DFT results

Crystal & Space group & System & Functional & Remark & Highest zone-center phonon frequency [cm-1] \\
\hline
Ti2Ge5C7 & R3m & - & PET-OMat-S+D3(BJ) (machine-learned potential) & without LO-TO splitting & 753 \\
K2MgH4 & I4/mmm & - & PET-OMat-S+D3(BJ) (machine-learned potential) & without LO-TO splitting & 1227 \\
Sn2GeSi5 & Cmm2 & - & PBEsol & without LO-TO splitting & 448 \\
β-MoB2 & - & - & PBEsol & without LO-TO splitting & 927 \\
NbIrNiZn & I-4m2 & - & SevenNet-l3i5 (machine-learned potential) & without LO-TO splitting & 183 \\
ordered In0.8Al0.2N & No. 160 & ε_[1-100] = -4.5%, uniaxial & r2SCAN & without LO-TO splitting & 771 \\
Sr4PBiO & No. 107 & - & MACE-MPA-0+D3(BJ) (machine-learned potential) & without LO-TO splitting & 302 \\
bismuthinite (Bi2S3) & Pnma & +2.4% shear strain between [010] and [100] & HSE06+D3 & without LO-TO splitting & 315 \\
Ba2SrPbPt2O6 & No. 8 & (010) plane strained biaxially by -1.6% & r2SCAN & without LO-TO splitting & 570 \\
TiMnTe4 & P-3m1 & at 0.5 GPa & rVV10 & without LO-TO splitting & 261 \\
ordered Ta0.25Nb0.75Mo & No. 47 & - & PET-OMat-S (machine-learned potential) & without LO-TO splitting & 247 \\
α-B & R-3m & at 2.5 GPa & PBEsol & without LO-TO splitting & 1197 \\
SrSnWO6 & P312 & - & vdW-DF2 & without LO-TO splitting & 715 \\
Ba2FeInO6 & No. 225 & - & r2SCAN & not the ground state; without LO-TO splitting & 690 \\
In2Ga3As3Sb2 & No. 160 & - & PBEsol & without LO-TO splitting & 253 \\
Lu2AsBi & No. 166 & - & HSE06 & without LO-TO splitting & 165 \\
AgMg2GaO4 & No. 121 & - & SevenNet-0 (machine-learned potential) & without LO-TO splitting & 605 \\
Ti2Ta & No. 63 & - & PBEsol & without LO-TO splitting & 251 \\
MnCoRhSn & Pmmm & - & HSE06 & doubtful: it relaxed to a cell whose proportions differ from the given one's by over 8%; without LO-TO splitting & 232 \\
Hf8Fe3Ni & No. 89 & - & PET-OMat-S (machine-learned potential) & without LO-TO splitting & 258 \\
Ti2RhPtAl2 & P-6m2 & - & SevenNet-l3i5 (machine-learned potential) & without LO-TO splitting & 295 \\
D022 TaPd3 & I4/mmm & +3% biaxial strain in the (001) plane & r2SCAN & without LO-TO splitting & 196 \\
Zr2TiCu & No. 123 & (100) plane strained biaxially by +2% & r2SCAN & without LO-TO splitting & 222 \\
TiRh2Al3 & P4/mmm & +1.5% biaxial strain in the (001) plane, other dimensions held & PBEsol & without LO-TO splitting & 386 \\
GaIn2AlN4 & No. 65 & at the lattice parameters of ScIn2AlN4 & SevenNet-0 (machine-learned potential) & without LO-TO splitting & 614 \\
CdZn3Se3Te & No. 160 & - & PET-OMAD-S (machine-learned potential) & without LO-TO splitting & 230 \\
AuAgIn4 & No. 10 & at the lattice parameters of AuAgSn4 & PET-OMAD-S (machine-learned potential) & without LO-TO splitting & 130 \\
NaCu2VSe4 & P-42m & on the lattice of AgCu2VSe4 & HSE06 & without LO-TO splitting & 371 \\
In2PbBr6 & No. 146 & - & PBEsol & without LO-TO splitting & 180 \\
ZrCo3B & No. 221 & at the lattice parameters of ZrRh3B & PBEsol & without LO-TO splitting & 476 \\
CsWBr6 & R-3m & +3% biaxial strain in the (0001) plane & SevenNet-l3i5 (machine-learned potential) & without LO-TO splitting & 209 \\
BeCdSeTe & No. 25 & - & optPBE-vdW & without LO-TO splitting & 444 \\